Computed values

formula & space group & case & experiment & theory & remark & result \\
\hline
MgPdGa & Pnma, No. 62 & (010) surface, 6.3 Å film & - & HSE06 & doubtful & density of states within about 0.2 eV of the Fermi level 0.303 states/eV per atom \\
SrCaMgP2 & Cmc21, No. 36 & (110) surface, 8.2 Å film & - & r2SCAN+D3(BJ) & - & electron affinity 1.89 eV \\
In3Te4 & R-3m, No. 166 & substitutional Ti on the In site (site 2 of 2), 1 in 12 & - & r2SCAN & doubtful: it includes the strain energy of another functional's geometry & substitution energy -0.65 eV \\
CaHf3Pd12 & P4/mmm, No. 123 & substitutional W on the Hf site (site 1 of 2), 1 in 6 & - & PBEsol & - & substitution energy 3.72 eV \\
ordered W0.5Mo0.5 & Fd-3m, No. 227 & (111) surface, 3.6 Å film & - & LDA & - & work function 3.82 eV \\
ScGa3Al2N6 & P-4m2, No. 115 & neutral Ga vacancy (site 1 of 2), 48-atom cell & - & HSE06 & doubtful: the cell, or its vacuum, may be too small for this result & mean outward shift of the defect site's first shell of neighbours 0.527 Å; largest shift of a host atom 0.880 Å \\
Mg3Y2 & P4/mmm, No. 123 & neutral Y vacancy (8-fold site), 40-atom cell & - & WC & - & density of states within about 0.4 eV of the Fermi level 0.887 states/eV per atom \\
Hf5C4N & I4/m & (001) surface, 9.2 Å film & - & optB88-vdW & - & density of states within about 0.2 eV of the Fermi level 0.152 states/eV per atom \\
FeIr2Ni8 & C2/m, No. 12 & (110) surface, 3.4 Å film & - & PBEsol & - & work function 4.95 eV \\
Sn3Ge3Se3STe2 & Cm, No. 8 & - & - & HSE06 & doubtful: it includes the strain energy of another functional's geometry & energy of mixing from Sn3Ge3Se4Te2 and Sn3Ge3S4Te2 in the Cm structure -3.589 meV/atom \\
BaPd2Ge & R-3m & (11-20) surface, 8.7 Å film & - & HSE06 & - & theoretical band gap 0.00 eV \\
Ti3Pt5 & P4/mmm, No. 123 & neutral Pt vacancy (next to 5 Pt and 5 Ti), 32-atom cell & - & r2SCAN & - & density of states within about 0.4 eV of the Fermi level 0.579 states/eV per atom \\
In6Ga2Bi & C2/m, No. 12 & (110) surface, 8.5 Å film & - & vdW-DF3-opt1 & - & density of states within about 0.2 eV of the Fermi level 0.412 states/eV per atom \\
ordered PtS0.25Se1.75 & P3m1, No. 156 & neutral H interstitial, 36-atom cell, from the pure elements & - & rVV10 & - & formation energy 0.58 eV \\
Zn3SSeTe & Imm2, No. 44 & - & - & Stillinger-Weber (force field) & - & lowest optical phonon at the zone centre (negative if imaginary) 88.57 cm⁻¹ \\
β-USi2 & P6/mmm, No. 191 & (11-20) surface, 8.0 Å film & USi2 (phase not stated): work function = 3 eV (thermionic emission) & PBEsol+SOC & - & work function 3.89 eV \\
Y3AgGa12 & P4/mmm, No. 123 & neutral Y vacancy (site 1 of 2), 32-atom cell, from the pure elements & - & PBEsol & - & formation energy 3.19 eV \\
K2LiInAs2 & Cmce, No. 64 & (110) surface, 4.9 Å film & - & PBEsol & - & ionization energy 3.29 eV \\
La2CoSi & R3m, No. 160 & substitutional Y on the La site (site 1 of 2), 1 in 14 & - & PBEsol & - & lattice constant a 4.030 Å; lattice constant c 22.52 Å; mean distance from the doped site to its 6 nearest neighbours 2.890 Å; change in volume per atom -0.943 % \\
LiCd2GaS4 & I-42m, No. 121 & neutral Li vacancy, 32-atom cell, from the pure elements & - & LAK & doubtful: it includes the strain energy of another functional's geometry & formation energy 4.08 eV \\
W2C & - & (11-20) film, about 10 Å thick & - & r2SCAN & - & theoretical band gap 0.00 eV \\
Zr2S & P-3m1 & Cl substituting for S, 1 in 9 & - & LDA & - & density of states within about 0.4 eV of the Fermi level 0.524 states/eV per atom \\
InGa3Se3S & - & sheet & - & vdW-DF3-opt1 & - & ionization energy 6.14 eV \\
MgPd2Sb & Fm-3m & - & - & HSE06 & doubtful: it includes the strain energy of another functional's geometry & formation energy -0.79 eV/atom \\